First-principles data

Within DFT-HSE06, TlOsF6 [R-3m] is found to have a calculated band-gap energy of 3.51 eV.